DFT results

Q: What does PBEsol give for a neutral Pd vacancy in PdAgCu2 (P4/mmm) (32-atom cell)?
A: The average outward breathing displacement of the defect's nearest neighbours is -0.042 Å and the maximum atomic displacement in the host lattice is 0.046 Å.

Task: estimate the PBEsol result for a neutral Sn vacancy in Cu2ZnSnS4 (I-4) (32-atom cell).
Answer: average outward breathing displacement of the defect's nearest neighbours -0.105 Å and maximum atomic displacement in the host lattice 0.175 Å

Task: estimate the PBE result for a neutral C vacancy (site 1 of 3) in W2Mo3C5 (P-6m2) (40-atom cell).
Answer: average outward breathing displacement of the defect's nearest neighbours 0.015 Å and maximum atomic displacement in the host lattice 0.028 Å

Q: What does r²SCAN give for the neutral C vacancy (next to 3 Mo and 3 W) in W2MoC3 (P-6m2) (supercell of 24 atoms)?
A: The average outward breathing displacement of the defect's nearest neighbours is 0.015 Å and the maximum atomic displacement in the host lattice is 0.030 Å.

Q: What does PBEsol give for the neutral Sn vacancy in ordered Sn0.2Si0.8C (R3m) (supercell of 40 atoms)?
A: The average outward breathing displacement of the defect's nearest neighbours is -0.032 Å and the maximum atomic displacement in the host lattice is 0.161 Å.

Task: estimate the PBE result for the neutral Cd vacancy (next to 8 Cd) in NaCd3 (Fm-3m) (supercell of 32 atoms).
Answer: average outward breathing displacement of the defect's nearest neighbours -0.156 Å and maximum atomic displacement in the host lattice 0.156 Å

Task: estimate the PBE result for the neutral Cd vacancy in ordered Cd0.25Zn0.75O (P3m1) (supercell of 32 atoms).
Answer: average outward breathing displacement of the defect's nearest neighbours 0.072 Å and maximum atomic displacement in the host lattice 0.222 Å

Task: estimate the PBEsol result for a neutral As-on-Mo antisite (site 2 of 3) in NbMo3As4 (Pm) (under -1% of biaxial strain in the (001) plane (on the ordered crystal's own axes), 32-atom cell).
Answer: average outward breathing displacement of the defect's nearest neighbours 0.073 Å and maximum atomic displacement in the host lattice 0.191 Å